Simulation summary

hexagonal AgHf₆Sb₂(10-10) (P-62m, No. 189) (t_film = 13.3 Å) was studied in HSE06 (remark: doubtful: it includes the strain energy of another functional's geometry), where its γ_surf equals 1.77 J/m2.